Simulation summary

3C-SiC by LDA → theoretical band gap E_g 1.36 eV; vs expt.: band gap = 2.2 eV (3C, bulk)
ordered Mo₀.₅W₀.₅S₂, freestanding sheet, uniaxial strain ε_yy = +3%, y in-plane and ⊥ shortest lattice vector by HSEsol → theoretical band gap E_g 2.02 eV